Calculated properties

crystal  symmetry  case  method  d_min(Na–Sb), q = 0 [Å]  off-center distance of the Na dopant, charge state 0 [Å]  d_min(Na–Sb), q = -1 [Å]  off-center distance of the Na dopant, charge state -1 [Å]  d_min(Na–Sb), q = -2 [Å]  off-center distance of the Na dopant, charge state -2 [Å]
GaAlSb₂  P-4m2  substitutional sodium impurity at the aluminum site, alloy with an ordered atomic arrangement  HSE  2.85  0.57  2.83  0.22  2.79  0.01